Simulation summary

formula, space group, method, remark, direction-averaged hole mass m_h (harmonic mean) [m₀]
BaSrHfSnO6, P4/nmm, DFT (PBEsol), doubtful, 1.343